Formula & Case & Method & Remark & Result \\
\hline
Ruddlesden-Popper Sr$_{4}$Ti$_{3}$O$_{10}$ with Sr-site Ba substitution (x = 4/2 per formula unit) & most stable configuration found, relaxed to zero stress, Fmm2 symmetry & r2SCAN+rVV10 & not checked against measurements & average Sr–ligand bond length 2.654 Å; smallest nearest-neighbor distance around Sr 2.467 Å; effective coordination number (ECoN) of Sr 8.4; maximum strontium offset with respect to its site in the ideal structure 0.05 Å; average Ba–ligand bond length 2.816 Å; smallest nearest-neighbor distance around Ba 2.766 Å \\
SrTiO$_{3}$–SrZrO$_{3}$ perovskite superlattice with (001) orientation & alternating 3 and 1 cation planes, zero stress, space group Pc & r2SCAN+rVV10 & not checked against measurements; its symmetry isn't settled & average Sr–ligand bond length 2.733 Å; smallest nearest-neighbor distance around Sr 2.519 Å; effective coordination number (ECoN) of Sr 10.7; maximum strontium offset with respect to its site in the ideal structure 0.19 Å; average Ti–ligand bond length 1.949 Å; smallest nearest-neighbor distance around Ti 1.884 Å \\